Relaxed structures from a DFT study of Sc on Ga's site in GaAl7N8 (Cm)

They can include metastable forms and reference structures, such as a clean host or a free molecule. Learned potentials proposed many of the starting structures, and made any amorphous part.

A periodic cell (Al28Ga3N32Sc, charge -1, net moment 1 μB), relaxed in DD-RSH-CAM with forces of up to 0.17 eV/Å left:
64
Lattice="-5.0094 -6.2314 -5.3961 5.0094 -6.2314 5.3961 -5.0098 -6.2314 5.3975" pbc="T T T"
Al -4.984 -7.815 -2.65
N -4.37 -9.366 -1.791
Al -2.478 -9.352 -1.784
Al -7.511 -9.348 -1.81
N -4.409 -6.23 -1.782
Al -2.507 -6.232 -1.792
Al -2.486 -3.105 -1.799
Al -5.003 -12.459 0
N -2.072 -12.439 0.007
N -6.967 -9.342 -0.009
Ga -5.017 -9.342 0.029
N -1.904 -9.344 0.017
Al 0.01 -9.337 0.015
Al -5.004 -6.238 0.023
N -1.963 -6.236 0.01
Ga -0.004 -6.209 -0.002
N -1.938 -3.129 0.007
Al -7.514 -10.887 0.92
N -4.423 -10.938 0.932
Al -2.527 -10.892 0.917
N -4.41 -7.763 0.947
Al -2.518 -7.794 0.922
N 0.612 -7.797 0.902
Al -2.503 -4.67 0.906
N 0.609 -4.621 0.898
N 0.639 -10.804 0.961
N 0.713 -1.691 1.052
N -6.877 -14.019 2.739
Al -4.992 -14.019 2.717
N -1.889 -14.022 2.698
N -6.902 -10.91 2.716
Al -4.999 -10.918 2.708
N -1.878 -10.908 2.7
Al 0.02 -10.892 2.703
N -1.871 -7.804 2.697
Al 0.019 -7.789 2.684
Al 0.021 -4.651 2.681
N -1.865 -4.646 2.686
Al -5.024 -7.783 2.79
N -4.285 -6.174 3.407
N -4.406 -15.577 3.598
N -4.371 -12.469 3.56
Al -2.473 -12.459 3.593
N -4.368 -9.397 3.57
Al -2.492 -9.356 3.588
N 0.63 -9.332 3.562
Al -2.44 -6.218 3.553
N 0.573 -6.224 3.582
Al 2.479 -6.24 3.592
Sc -4.98 -6.346 5.329
N -1.903 -12.457 5.396
N -1.933 -9.352 5.39
Al -5.022 -9.264 5.361
Ga 0.008 -9.342 5.384
N -1.934 -6.234 5.399
Al -2.508 -14.013 6.287
Al -2.512 -10.899 6.293
N 0.614 -10.922 6.289
Al -2.457 -7.816 6.341
N 0.595 -7.758 6.328
Al 2.493 -7.791 6.289
N -1.936 -14.017 8.07
N -1.898 -10.908 8.095
Al 0.017 -10.888 8.058

A periodic cell (Al28Ga3N32Sc, charge -2, net moment 2 μB), relaxed in DD-RSH-CAM:
64
Lattice="-5.0094 -6.2314 -5.3961 5.0094 -6.2314 5.3961 -5.0098 -6.2314 5.3975" pbc="T T T"
Al -4.972 -7.794 -2.686
N -4.377 -9.356 -1.819
Al -2.486 -9.354 -1.803
Al -7.493 -9.337 -1.828
N -4.406 -6.23 -1.767
Al -2.506 -6.23 -1.793
Al -2.486 -3.105 -1.803
N -6.948 -9.345 -0.026
Ga -5.007 -9.337 0.004
N -1.943 -9.326 0.005
Al -5.008 -6.23 0.04
N -1.968 -6.23 0.007
N -1.943 -3.134 0.005
Al -7.48 -10.89 0.922
N -4.421 -10.929 0.919
Al -2.521 -10.896 0.887
N -4.421 -7.769 0.935
Al -2.527 -7.787 0.914
N 0.593 -7.839 0.859
Al -2.527 -4.672 0.915
N 0.593 -4.621 0.859
N 0.706 -10.798 1.02
N 0.706 -1.661 1.02
N -6.877 -14.012 2.724
Al -4.985 -14.007 2.698
N -1.869 -14.014 2.681
N -6.877 -10.911 2.725
Al -4.985 -10.915 2.697
N -1.869 -10.908 2.681
Al 0.037 -10.896 2.711
N -1.846 -7.817 2.676
Al 0.034 -7.813 2.65
N -1.846 -4.643 2.676
Al 0.034 -4.646 2.65
Al -5.022 -7.79 2.777
N -4.213 -6.23 3.351
N -4.364 -12.461 3.545
Al -2.4 -6.23 3.541
N 0.566 -6.23 3.543
N -4.359 -15.525 3.555
Al -2.468 -12.461 3.572
N -4.359 -9.398 3.554
Al -2.483 -9.354 3.568
N 0.633 -9.334 3.577
Al 2.476 -6.229 3.574
Sc -5.002 -6.229 5.246
Al -5.024 -15.685 5.344
Al -5.024 -9.237 5.344
Ga -5.018 -12.461 5.38
N -1.911 -12.461 5.378
Ga 0.003 -9.354 5.399
N -1.939 -9.345 5.37
N -1.892 -6.23 5.389
Al 0.042 -6.23 5.375
N 2.877 -6.23 5.392
Al -2.531 -14.029 6.26
Al -2.531 -10.894 6.26
N 0.588 -10.922 6.331
Al -2.471 -7.8 6.318
N 0.588 -7.762 6.315
Al 2.488 -7.795 6.283
N -1.948 -14.021 8.046
N -1.948 -10.901 8.046
Al -0.013 -10.902 8.173

A periodic cell (Al28Ga3N32Sc, charge +1, net moment 1 μB), relaxed in DD-RSH-CAM:
64
Lattice="-5.0094 -6.2314 -5.3961 5.0094 -6.2314 5.3961 -5.0098 -6.2314 5.3975" pbc="T T T"
Al -5.006 -7.806 -2.662
N -4.377 -9.354 -1.812
Al -2.488 -9.341 -1.777
N -4.416 -6.231 -1.792
Al -2.511 -6.231 -1.789
Al -2.488 -3.121 -1.777
N -6.969 -12.462 0.013
Al -5.002 -12.462 0.029
Ga -5.012 -9.362 0.001
N -6.958 -9.339 0.011
N -1.901 -9.346 0.02
Al 0.004 -9.319 0.028
Al -5.003 -6.231 0.005
N -1.955 -6.231 0.012
Ga -0.004 -6.231 0.009
N -1.901 -3.115 0.02
Al 0.004 -3.143 0.028
Al -7.497 -10.874 0.942
N -4.408 -10.934 0.944
Al -2.509 -10.901 0.921
N -4.386 -7.759 0.92
Al -2.49 -7.791 0.912
N 0.619 -7.805 0.931
Al -2.49 -4.671 0.912
N 0.619 -4.657 0.931
N 0.634 -10.81 0.971
N 0.634 -1.652 0.971
Al -5.046 -7.883 2.644
N -6.898 -14.018 2.725
Al -5.002 -14.004 2.725
N -1.898 -14.026 2.715
N -6.898 -10.906 2.725
Al -5.002 -10.921 2.725
N -1.898 -10.899 2.714
Al 0.003 -10.888 2.734
N -1.875 -7.808 2.703
Al 0.025 -7.801 2.704
N -1.875 -4.654 2.703
Al 0.025 -4.66 2.704
N -4.294 -6.231 3.314
N -4.416 -15.58 3.616
Al -2.505 -15.575 3.606
N -4.375 -12.462 3.579
Al -2.48 -12.462 3.608
N -4.416 -9.345 3.616
Al -2.505 -9.35 3.606
N 0.633 -9.339 3.584
Al -2.341 -6.231 3.568
N 0.565 -6.231 3.611
Al 2.468 -6.231 3.602
N -1.894 -12.462 5.411
N -1.948 -9.354 5.407
Ga -0.003 -9.331 5.397
Sc -4.921 -6.231 5.37
N 3.039 -6.231 5.396
Al -2.505 -14.011 6.303
Al -2.505 -10.914 6.303
N 0.623 -10.934 6.316
Al -2.488 -7.819 6.339
N 0.601 -7.76 6.34
Al 2.5 -7.793 6.317
Al -0.037 -10.81 8.041
N -1.906 -14.017 8.111
N -1.906 -10.907 8.111

A periodic cell (Al28Ga3N32Sc, charge +2), relaxed in DD-RSH-CAM with forces of up to 0.13 eV/Å left:
64
Lattice="-5.0094 -6.2314 -5.3961 5.0094 -6.2314 5.3961 -5.0098 -6.2314 5.3975" pbc="T T T"
Al -5.005 -7.798 -2.634
Al -7.515 -9.365 -1.823
N -4.388 -9.313 -1.764
Al -2.523 -9.29 -1.788
N -4.402 -6.231 -1.775
Al -2.49 -6.231 -1.799
Al -2.523 -3.172 -1.788
N -7.032 -12.463 0.03
N -6.926 -9.333 -0.037
Ga -4.986 -9.325 0.044
N -1.9 -9.307 -0.007
Al 0.004 -9.312 0.006
N -1.992 -6.231 0.008
Ga -0.044 -6.231 -0.017
N -1.9 -3.154 -0.007
Al 0.004 -3.15 0.006
Sc -9.438 -12.462 0.128
Al -4.966 -12.463 0.098
N -4.32 -10.949 0.922
Al -2.407 -10.852 0.853
Al -2.524 -7.768 0.935
N 0.598 -7.793 0.877
Al -2.524 -4.694 0.935
N 0.598 -4.669 0.877
Al -7.443 -10.781 0.979
N 0.692 -10.708 1.045
N -4.43 -7.729 1.035
N 0.692 -1.754 1.045
N -6.842 -14.011 2.724
Al -4.947 -14.014 2.725
N -1.89 -14.019 2.658
N -6.842 -10.914 2.723
Al -4.947 -10.911 2.726
N -1.89 -10.906 2.658
Al -5.24 -7.854 2.734
Al 0.086 -7.897 2.652
N -1.839 -7.816 2.687
N -1.839 -4.646 2.687
Al 0.086 -4.565 2.652
Al 0.004 -10.896 2.762
Al 2.428 -6.231 3.419
N -4.42 -15.618 3.605
N -4.357 -12.463 3.569
Al -2.472 -12.462 3.57
N 0.621 -9.381 3.632
N -4.42 -9.307 3.606
Al -2.506 -9.329 3.573
Al -1.745 -6.231 3.572
N 0.413 -6.231 3.607
N 3.344 -6.231 5.067
N -1.9 -12.462 5.373
Al -0.002 -12.463 5.436
N -1.916 -9.361 5.359
Ga 0.023 -9.368 5.44
Al -2.544 -14.021 6.214
Al -2.544 -10.904 6.214
Al 2.603 -7.841 6.249
N 0.689 -7.744 6.318
N 0.58 -10.965 6.431
Al -2.434 -7.912 6.376
N -2.104 -14.105 8.017
N -2.104 -10.82 8.017
Al -0.231 -10.84 8.13
N -0.415 -12.463 9.228

A periodic cell (Al28Ga3N32Sc, charge -2), relaxed in DD-RSH-CAM with forces of up to 0.10 eV/Å left:
64
Lattice="-5.0094 -6.2314 -5.3961 5.0094 -6.2314 5.3961 -5.0098 -6.2314 5.3975" pbc="T T T"
Al -4.97 -7.789 -2.711
N -4.384 -9.357 -1.854
Al -2.487 -9.356 -1.813
Al -7.477 -9.315 -1.833
N -4.408 -6.231 -1.766
Al -2.509 -6.223 -1.797
Al -2.482 -3.109 -1.792
N -6.929 -9.345 -0.022
Ga -4.991 -9.345 -0.03
N -1.986 -9.301 0
N -1.966 -6.218 0.002
N -1.908 -3.116 0.008
Al -7.459 -10.881 0.937
N -4.411 -10.931 0.915
Al -2.506 -10.893 0.863
N 0.6 -7.872 0.864
N -4.41 -7.77 0.886
Al -2.515 -7.777 0.901
Al -2.534 -4.666 0.924
N 0.598 -4.673 0.871
N 0.653 -1.67 0.951
N 0.743 -10.792 1.092
Al 0.03 -7.828 2.648
N -6.898 -14.002 2.701
Al -4.99 -13.97 2.671
N -1.848 -13.995 2.675
N -6.864 -10.902 2.734
Al -4.985 -10.899 2.701
N -1.884 -10.894 2.682
Al 0.034 -10.881 2.749
Al -4.995 -7.811 2.651
N -1.852 -7.816 2.672
N -1.859 -4.657 2.688
Al 0.029 -4.671 2.658
N -4.256 -6.338 3.392
N -4.302 -15.428 3.497
N -4.365 -12.434 3.542
Al -2.432 -6.248 3.544
N 0.572 -6.241 3.549
Al -2.469 -12.46 3.571
N -4.406 -9.352 3.583
Al -2.501 -9.337 3.569
N 0.638 -9.329 3.61
Al 2.482 -6.209 3.571
Al -5.047 -15.791 5.248
Sc -4.978 -18.546 5.297
Ga -5.016 -12.508 5.377
N -1.91 -12.47 5.376
Al 0 -12.445 5.437
Al -4.999 -9.353 5.399
Ga -0.005 -9.359 5.437
N -1.955 -9.348 5.366
N 2.93 -6.258 5.385
N -1.907 -6.225 5.387
Al 0.025 -6.229 5.366
Al -2.53 -14.038 6.268
Al -2.522 -10.909 6.257
Al -2.503 -7.8 6.297
Al 2.487 -7.793 6.299
N 0.59 -7.742 6.296
N 0.587 -10.928 6.371
N -1.986 -10.898 8.026
N -1.904 -14.019 8.078
Al -0.043 -10.888 8.335
